Computed values

Compound	Symmetry	System	Method	Remark	Result	experiment
In6TeSe2S3	Cm	-1.2% uniaxial strain along [100]	r2SCAN+D3(BJ)	-	electron effective mass m* 0.13 mₑ	-
P4As	I4/mmm	-	MACE-MPA-0 (machine-learned potential)	-	lowest zone-centre optic mode frequency (negative when imaginary) -87.63 cm^-1	-
PbCu6Sb	P4/mmm	-	DFT (PBE)	-	heat of formation 0.18 eV/atom	-
Ruddlesden–Popper Co2Sr3O5Cl2	-	+0.75% uniaxial strain along [110]	PBE+D3(BJ)	-	density of states within about 0.4 eV of the Fermi energy 0.578 states/eV per atom; spin polarisation in the vicinity of the Fermi level -67.47 %; strain energy Es 0.468 meV per atom; uniaxial stress σ (positive in tension) 1.210 GPa	-
MgCaF4	Cmc21	-	DFT (PBEsol)	doubtful: it includes the strain energy of another functional's geometry	ΔE relative to Pmn21 -52.92 meV per atom	-
ordered Cd0.5Mg0.5S	Cm	-	DFT (PBEsol)	-	heat of formation -1.02 eV/atom	-
HfZrO4	P-4m2	+1.6% uniaxial strain along [110], other dimensions held	DFT (PBE)	-	mean distance to the closest neighbouring atom 2.078 angstrom; shortest center-to-vertex distance in the O coordination polyhedron 2.073 angstrom; distance from oxygen to the furthest atom in its first coordination sphere 2.083 angstrom	-
face-centered cubic Au	-	+3% biaxial strain in the (001) plane	DFT (PBE)	-	mass density 18.11 g/cm^3; mean distance to the closest neighbouring atom 2.909 angstrom; shortest center-to-vertex distance in the Au coordination polyhedron 2.909 angstrom; distance from gold to the furthest atom in its first coordination sphere 3.027 angstrom; ε⊥ (normal to the (001) plane) -5.146 %	unstrained Au (Fm-3m): density 19.32 g/cm³ (cast)